Calculated properties

With r²SCAN with spin-orbit coupling, we obtain for Cl8Cs3Nb (space group #186) a r2SCAN spin splitting at the valence band maximum of 11 meV, a VBM k-linear spin-splitting strength (r2SCAN+SOC) of 0.05 eV Å, a r2SCAN Rashba fraction of the VBM spin texture of 100 %, a r2SCAN share of the spin texture along one axis near the VBM of 50 % and an overall single-axis fraction of the VBM spin texture (r2SCAN) of 50 %.

Calculations on Ga3HNb5 (space group #140) (no spin) with r2SCAN yield an average volume per atom of 15 Å³/atom.

With r2SCAN, we obtain for CaOSZn (space group #186) a ΔEf of -2.1 eV per atom.

Calculations on Cu2KSb2 (space group #12) with r2SCAN yield a B0 of 45 GPa.